DFT results

Nb2VMo (space group Fm-3m)
functional: GAM
electronic DOS in a window of about ±0.2 eV centered on the Fermi energy: 1.322 states/eV per atom
average Fermi velocity: 4.712 10⁵ m/s

(1 0 0)-oriented triclinic Pd13Ni2 surface (space group P-1, #2), 9.3 Å film
functional: r2SCAN
electronic DOS in a window of about ±0.2 eV centered on the Fermi energy: 1.050 states/eV per atom
spin polarization near the Fermi level: -58.39 %
largest atomic spin magnetic moment: 1.285 Bohr magnetons

(11-20)-oriented hexagonal Rh2Zn4GeSi surface (space group P-6m2, #187), 8.1 Å film
functional: HSE06
remark: doubtful: the cells may differ in a second way, such as a distortion that only some of them made, so their differences needn't come from the stated change
electronic DOS in a window of about ±0.2 eV centered on the Fermi energy: 0.187 states/eV per atom

(11-20)-oriented rhombohedral VTa2NbC4 surface (space group R3m, #160), 4.6 Å film
functional: HSE06
electronic DOS in a window of about ±0.2 eV centered on the Fermi energy: 0.314 states/eV per atom